We ran HSE06 trap levels in a multiphonon trap-assisted tunnelling and Tsu-Esaki device model on a 3-fold coordinated fluorine atom in a 3 nm HfO2 dielectric (1.45 nm SiO2 underlayer, −0.14 V dipole) and found that its common logarithm of the gate leakage in amperes per square centimeter is -4.13.